r2SCAN run on HfZrO4 (P-1) finished: distance between the nearest hafnium and oxygen atoms = 2.04 Å, distance between the nearest zirconium and oxygen atoms = 2.05 Å
r2SCAN run on Er5Au2Sb(0 0 1) slab (#140), terminated by half a layer of Sb over 2 Er finished: outward relaxation of surface Sb atoms relative to the slab center = -0.15 Å
r2SCAN run on Fe2VGa (#225) finished: distance between the nearest iron and gallium atoms = 2.51 Å, distance between the nearest iron and vanadium atoms = 2.51 Å
r2SCAN run on monoclinic HfO2 (P21/c), C on O's site next to Lu on Hf's site finished: ΔE relative to the closest pair (lowest found, q = -3, d = 4.6 Å) = -0.47 eV, ΔE relative to the closest pair (lowest found, q = -3, d = 4.92 Å) = -0.55 eV
r2SCAN run on MgZn3S4 (#215), neutral S vacancy, S-rich finished: E_form = 4.15 eV
r2SCAN with HSE06 band edges run on lithium hexafluoroarsenate (LiAsF6) (#148), substitutional Si impurity at the As site (remark: further charges may be stable) finished: emission FWHM at 300 K for electron capture in charge state 0 = 1.08 eV
r2SCAN run on Bi3O5(1 1 0) slab (#12), terminated by O over Bi finished: direction-averaged surface stress (tensile positive) = 0.8 N/m
r2SCAN run on BeCdGe2P4(0 0 1) slab (#82), terminated by half a layer of P over BeGe, from the bulk band edges finished: electron affinity χ = 4.43 eV
HSE06 run on alpha-Al2O3 (R-3c), Mg on Al's site next to N on O's site (remark: Mg_Al–N_O(-2) is lower with its parts further apart) finished: (1-/2-) double acceptor level above the valence band = 3.97 eV, (1-/2-) double acceptor level below the conduction band = 4.14 eV
HSE06 run on LaMg2NbN4 (Pmn21), Zr on La's site (remark: further charges may be stable) finished: (1+/0) donor level above the valence band = 3.19 eV, (1+/0) donor level below the conduction band = 0.31 eV
r2SCAN run on Sc3Mn3Al7Si5(10-10) slab (#194), terminated by 2 Sc over Al2Si2 finished: vacuum work function = 3.15 eV
r2SCAN run on Cu0.746Au0.254 (#225), statistically disordered mixed crystal finished: formation enthalpy = 0.00 eV atom⁻¹